Ti5Fe4Ga (P4/mmm), (101) surface, 8.6 Å film by DFT (PBEsol) -> DOS near E_F (about ±0.2 eV) 0.869 states/eV per atom
CoNiGeSi (No. 25), (110)-oriented surface, 6.7 Å thick layer by DFT (PBEsol) -> DOS near E_F (about ±0.2 eV) 0.688 states/eV per atom, spin polarisation near the Fermi level -3.30 %, largest single-site spin moment (m_max) 0.166 Bohr magnetons